We ran DFT (r2SCAN) on a Zn atom (bonded to 4 O; 3.61 Å from the defect) at an O vacancy (charge +2; the missing O was bonded to 3 In and 1 Ga; nearest metals In at 2.4 Å, In at 2.6 Å, Ga at 2.7 Å, In at 3.0 Å and Zn at 3.6 Å) in a-InGaZnO4 (low density, 4.75 g/cc) (remark: not checked against measurements; a learned potential made the glass; the structure isn't a minimum in HSE06; includes a lasting rearrangement of the glass; without the cell's charged background, about 0.2 eV higher per unit of positive charge; with the core hole its sign may differ) and found that its initial-state contribution to the Zn 1s binding energy shift from the average over Zn atoms in the defect-free film is 0.39 eV and its defect-induced initial-state shift in the Zn 1s binding energy of the same atom is 0.25 eV.